| formula | symmetry | functional | incompressibility [GPa] |
|---|---|---|---|
| In4Bi3Sb | P-43m | r2SCAN+rVV10 | 40 |
| Ti<sub>2</sub>HfMgC<sub>2</sub> | P6<sub>3</sub>/mmc, hexagonal | DFT (r2SCAN) | 123 |
| MnV | Pm-3m, cubic | DFT (r2SCAN) | 91 |
| Co<sub>7</sub>H | R-3m, rhombohedral | DFT (PBEsol) | 244 |
| AcCuO3 | Pm-3m | DFT (r2SCAN) | 184 |
| Ca2Ru2O7 | Ima2 | DFT (r2SCAN) | 158 |
| Ir<sub>3</sub>FeMn<sub>5</sub> | Cmcm, orthorhombic | DFT (r2SCAN) | 165 |
| ZnSb<sub>2</sub> | P-3m1, trigonal | r2SCAN+D4 | 45 |
| Cu2ZnO4 | I41/a | DFT (r2SCAN) | 146 |
| MoPO4 | No. 2 | r2SCAN+U | 108 |
| PdRu<sub>2</sub>Fe | P-6m2, hexagonal | DFT (r2SCAN) | 235 |
| Ni<sub>2</sub>La<sub>5</sub>SrN<sub>6</sub> | P4/nmm, tetragonal | DFT (r2SCAN) | 116 |
| MgMn2Ga | I4/mmm | DFT (r2SCAN) | 71 |
| MoVP<sub>2</sub> | P-6m2, hexagonal | DFT (r2SCAN) | 204 |
| Sn<sub>2</sub>Pb<sub>2</sub>RbCs<sub>3</sub> | P23, cubic | r2SCAN+rVV10 | 12 |
| SnV3O8 | P1 | r2SCAN+U | 207 |
| WV<sub>4</sub>O<sub>9</sub> | P-1, triclinic | r2SCAN+U | 114 |
| Li5Mg3GeN5 | P1 | DFT (r2SCAN) | 93 |
| LiCr2O4 | Fd-3m | r2SCAN+U | 123 |
| LiNbO3-type FeScO3 | R3c | DFT (r2SCAN) | 191 |
| Al<sub>2</sub>MgSe<sub>4</sub> | R-3m, rhombohedral | r2SCAN+rVV10 | 37 |
| Ga<sub>3</sub>Fe<sub>3</sub>Ge<sub>4</sub> | Im-3m, cubic | DFT (r2SCAN) | 98 |
| GaGePo | R-3m, rhombohedral | r2SCAN+rVV10 | 33 |
| MnZrO3 | R3c | r2SCAN+U | 176 |
| IrZr<sub>3</sub>Sc<sub>3</sub>Sb<sub>2</sub> | P-62m, hexagonal | DFT (PBEsol) | 101 |
| B<sub>6</sub>C | R-3m, rhombohedral | DFT (r2SCAN) | 236 |
| TaYSrBaO<sub>6</sub> | P2<sub>1</sub>, monoclinic | DFT (r2SCAN) | 146 |
| CoFeHfH<sub>3</sub> | C2, monoclinic | DFT (PBEsol) | 174 |
| Zn7Be7Se10S4 | P3 | DFT (r2SCAN) | 75 |
| MgScTiS4 | Pm | DFT (r2SCAN) | 79 |
| ordered Ge<sub>0.5</sub>Si<sub>0.5</sub>O<sub>2</sub> | P-42<sub>1</sub>m, tetragonal | DFT (r2SCAN) | 280 |
| MnCo<sub>2</sub>Si | Cmcm, orthorhombic | DFT (r2SCAN) | 230 |